DFT results

Calculations on molybdenum substituting for a single silicon atom 0.6 Å beneath the nickel-terminated (100) surface of delta-Ni2Si (indexed with b < a < c) with rev-vdW-DF2 yield a height h of Mo above the top atoms of the bare surface of -1.12 Å, a Mo displacement from the ideal lattice site of 0.52 Å, a shortest Mo–Ni distance of 2.38 Å, a shortest Mo–Si distance of 2.90 Å, a partial charge on Mo from Bader analysis of 0.64 e and a maximum host-atom displacement of 0.20 Å.

With PBEsol + Landauer transport, we obtain for the Cl-decorated Σ3(111)/[1-10] coherent twin GB in fcc-Cu (dopant on Cu site, 1.51 dopant atoms/nm²) (remark: the same calculation in r2SCAN missed its lab check on pure metals' clean boundaries; the solute hardly binds there; the solute's site lies off the boundary plane; may not be converged) a change in specific resistance relative to the clean grain boundary of 0.228 fΩ m², a specific resistance of 0.254 fΩ m², an average reflection probability R of 22.1 % and a G/A (Landauer) of 0.8681 ×10¹⁵ S/m².

With RPA+rSE@PBEsol//r²SCAN+rVV10, we obtain for HF on a Si(100)-(2×1) slab whose dimers each hold one OH and one H, with all OH on the same side of the row (associative (non-dissociative) adsorption at 0.85 nm⁻²) (remark: not checked against measurements) an energy of adsorption, negative when adsorption is favorable of -0.70 eV.

With DFT (PBEsol), we obtain for Al at the Σ = 9 (114)[1-10] symmetric tilt grain boundary in bcc Mo (1.19 solute atoms/nm²) (remark: the same calculation in r2SCAN missed its lab check) an E_seg at the most stable site (reference: most stable site in bulk Mo, negative = bound) of -0.37 eV.

Calculations on single Pt atom on freestanding 1H-WSe2 monolayer with an Se divacancy formed by removing the top and bottom Se atoms of one column with r²SCAN+rVV10 (remark: this method missed its lab check; the saddle is unconfirmed) yield an E_TS − E_free atom for penetration through the sheet of -3.59 eV, a relative energy of the pass-through transition state (zero: Pt atom in its bulk) of 2.52 eV and a relative energy of the pass-through transition state (zero: adatom on pristine sheet) of -0.91 eV.

Calculations on gaseous Ge(OAc)2⁻ (doublet, rearranged, anion of: bis(acetato)germanium) with ωB97X-D3(BJ) yield a vibrational zero-point energy of 2.774 eV.

Calculations on the reaction O-H* + HfCl4 → O-HfCl3* + HCl at a full inhibitor layer of 2,2,6,6-tetramethyl-3,5-heptanedione (enol) (bound by Hthd + OH* → C11H19O2* + H2O; 1.4 per nm²), less one molecule per cell, on amorphous SiO2 with 4.1 OH per 100 Å² of surface (A = 1.45 nm², P = 10 Pa) with transition-state theory on r²SCAN+rVV10 (remark: not checked against measurements; one patch of a glass that a learned potential made; the slab has a lower form; with estimated vibrations) yield an Arrhenius E_a of the reaction from the adsorbed state at 250 °C of 0.47 eV, a lg(A/s⁻¹) for the forward reaction of the adsorbed reactant, T = 250 °C of 13.1, a base-10 logarithm of the unimolecular rate constant from the adsorbed state in s⁻¹ at 250 °C of 8.5, a log10 of the reverse rate constant in s⁻¹ at 250 °C of 12.8, an activation energy from the local Arrhenius slope for gaseous product desorption at 250 °C of 0.30 eV and a log10 of the pre-exponential of the product desorption step in s⁻¹ at 250 °C of 15.6.

Calculations on the reaction CH3C(CH)C(CH3)CHO* → CH3C(C)C(CH3)CHO* + H* on Ru(10-15) with r²SCAN+rVV10//rev-vdW-DF2 (remark: the same calculation in rev-vdW-DF2 missed its lab check) yield a forward activation barrier from the adsorbed reactant of 0.08 eV.

Calculations on the complex formed by a nitrogen-for-oxygen substitution and an aluminum-for-zirconium substitution in ordered Hf0.5Zr0.5O2 (Pc, No. 7) (chemically ordered alloy, most stable configuration at every charge state) with HSE06 hybrid DFT (remark: the supercell may bias an open shell's anisotropy; not checked against measurements) yield a dE_f/dε_∥ ((001) biaxial strain, tension positive, charge state +3, E_F = E_VBM) of -75 meV/% and a strain coefficient of the formation energy for uniaxial stress along [100], tension positive, charge state q = +3, E_F = VBM of -59 meV/%.

With optB88-vdW//rev-vdW-DF2, we obtain for splitting of chemisorbed SiH2Br into adsorbed SiHBr and a hydrogen adatom on Si-terminated NbSi2(10-12) (remark: not checked against measurements) an energy change of the surface reaction, each species adsorbed on its own of -0.36 eV.

Calculations on wurtzite Al0.67Sc0.33N alloyed with B at 16.7% of the cation sites ((0001) film, ε_xx = ε_yy = -1%, single SQS cell (Al24Sc16B8N48), single ferroelectric domain) with r2SCAN meta-GGA (remark: the same calculation in r2SCAN+rVV10 missed its lab check) yield an effective thin-film piezoelectric coefficient d33,f (substrate-clamped, along the surface normal) of 8.79 pm/V.

With HSE06 on r²SCAN geometries, we obtain for the Cu interstitial defect in hydrogenated a-C with 36 at.% H (q = +1, mean over supercells) (remark: not checked against measurements; the glass is a bond-switching model) a ΔE‡ for 10 Å migration from the lowest-energy site of 2.02 eV.

With r2SCAN meta-GGA, we obtain for a free-standing 1.17 nm thick (110) film of Ta (Im-3m) (5 atomic layers, with 6.5 Cl atoms/nm² adsorbed in an ordered layer on the top face, 300 K, current along [1-1-1]) (remark: not checked against measurements) a Sharvin conductance per unit width with E_F shifted by -0.2 eV of 17.8 G₀/nm, a Sharvin conductance per unit width with E_F shifted by -0.1 eV of 16.6 G₀/nm, a Sharvin conductance per unit width with E_F shifted by +0.1 eV of 15.8 G₀/nm and a Sharvin conductance per unit width with E_F shifted by +0.2 eV of 15.1 G₀/nm.

Calculations on a Ga atom (bonded to 4 O at 1.84 to 1.87 Å) in amorphous phase of In-Ga-Zn-O with 1:3:2 cation stoichiometry (quenched structure 1, no defects) with r2SCAN meta-GGA (remark: such values missed their lab check; a learned potential made the glass; the sign means little, as η is near 1) yield a ⁷¹Ga quadrupolar coupling constant C_Q of 17.2 MHz and an EFG tensor asymmetry of 0.98.

With r2SCAN meta-GGA, we obtain for the complex formed by the zinc vacancy and a lithium-for-zinc substitution in zinc oxide (ground-state configuration in each charge state) (remark: not checked against measurements) an Ω_rel for q = -1 with E_F at the valence-band maximum of -4.1 Å³, a V_rel (q = -1, E_F = CBM) of -5.8 Å³, a dE_f/dε_∥ ((001) biaxial strain, tension positive, charge state -1, E_F = E_VBM) of 47 meV/%, a lowest slope of formation energy vs. tensile strain among defect orientations, uniaxial stress along [100], charge -1, Fermi level at the valence band maximum of 8 meV/% and a strain coefficient of the formation energy (tension positive) for uniaxial loading along [100] with free lateral relaxation, most positive over orientations, charge -1, Fermi level at E_V of 21 meV/%.

With ωB97X-D3(BJ), we obtain for gaseous Ni(C2Me2)(CO)3⁻ (doublet, in loosely held pieces, anion of: (2-butyne)tricarbonylnickel) a d_min(Ni–C) of 1.772 Å.